DFT results

[rev-vdW-DF2] the reaction MoO2I2(g) + 2 H2(g) → Mo(s) + I2(g) + 2 H2O(g) (remark: this method missed its lab check, putting depositions too far uphill): electronic reaction energy = 0.59 eV, reaction free energy with each gas at 1 bar (200 °C) = 0.87 eV, reaction free energy with each gas at 1 bar (300 °C) = 0.86 eV, reaction free energy with each gas at 1 bar (400 °C) = 0.85 eV